First-principles data

formula; space group; system; functional; remark; net magnetic moment μ [μ_B/atom]
CrAu₄; No. 87; (110)-oriented surface, 13.8 Å thick film; GGA-PBEsol; -; 0.81
FeCoB2; Pmn21; -; GGA-PBEsol; -; 0.28
Gd₂O₂Se; No. 139; (101)-oriented surface, 10.9 Å thick film; GGA-PBEsol; -; 2.80
L11 NiCu; R-3m; (11-20) surface, 4.9 Å film; GGA-PBEsol; -; 0.18
HfCoSi; F-43m; -; r2SCAN+rVV10; -; 0.33
NiPS3; C2/m; sheet, 2 layers; DFT-LDA; not the ground state; 0.00
hcp Gd; P63/mmc; (0001) surface, 8.5 Å film; GGA-PBE; -; 7.80
CrSb; -; slab cut parallel to the (10-10) plane, approx. thickness 10 Å, Ge instead of the outermost Sb; GGA-PBEsol; -; 1.44
MnBi2Se2Te2; R-3m; -; GGA-PBE; -; 0.71
CoCu; No. 187; (11-20)-oriented surface, 8.6 Å thick film; PW91; -; 0.76
Fe2Si; P-3m1; -; GGA-PBE; -; 0.67
Cr₂Se₂Te; No. 160; -; rev-vdW-DF2; -; 1.20